DFT results

HSE06@PBE predicts that ordered Sn₀.₂₅Si₀.₇₅C (P4̄3m) (uniaxial strain ε = -3.6% along [111]) has a calculated band-gap energy of 2.3 eV.

PBE predicts that ordered Na₀.₅Rb₀.₅Au (Fm3̄m) has a cell volume per atom of 30 Å3/atom.

PBE gives ordered Sc₀.₈In₀.₂N (C2/m) (-0.8% isotropic strain within the (001) plane) a cell volume per atom of 12 Å3/atom.

PBE gives AlTi₆BSb (P6̄) an a-axis lattice constant of 7.054 Å, a lattice constant c of 3.384 Å, a mass density of 5.087 g/cc and a mean nearest-neighbour (NN) spacing of 2.553 Å.

PET-OMat-S (machine-learned potential) gives HfAg5Sn2 (Pmm2) (+2% biaxial strain in the (100) plane, other dimensions held) a strain-induced change in total energy of 8.626 meV/atom and a half-trace of the in-plane stress tensor (compression negative) of 3.309 GPa.

PET-OMat-S (machine-learned potential) gives HgInNaSc (P4/nmm) a Hill shear modulus of 21.18 GPa, a polycrystalline Young's modulus (Hill) of 54.97 GPa, a single-crystal elastic constant C11 of 80.27 GPa, a single-crystal elastic constant C12 of 16.36 GPa, a single-crystal elastic constant C13 of 39.60 GPa and a single-crystal elastic constant C33 of 56.21 GPa.

GW (G0W0 from PBE) gives PbMgS₂ (Pmmn) (uniaxial strain ε = +2% along [100]) a calculated direct band gap of 2.170 eV.

HSE06@PBE gives Al4Te2SeS (P3m1) (-1% uniaxial strain along [1-100]) a calculated band-gap energy of 1.4 eV.

HSE03 gives a sheet of Sb₂Te₃ (antimony telluride) (remark: doubtful: the k-points may have missed a band edge, or a crossing of bands) a calculated direct band gap of 1.135 eV.

LDA predicts that ordered Ge₀.₅Sn₂.₅N₄ (F4̄3m) (uniaxial strain ε = +3% along [001]) has an electron effective mass of 0.09 m_e.

PBE+U gives MnSeO₅ (C2/c) a heat of formation of -1.3 eV per atom.

PBE predicts that A15 GaMo₃ (+1.5% isotropic strain within the (001) plane) has a D(E) averaged from about 0.2 eV below to about 0.2 eV above E_F of 0.476 states/eV per atom, a strain-induced change in total energy of 9.526 meV/atom and a half-trace of the in-plane stress tensor (compression negative) of 6.584 GPa.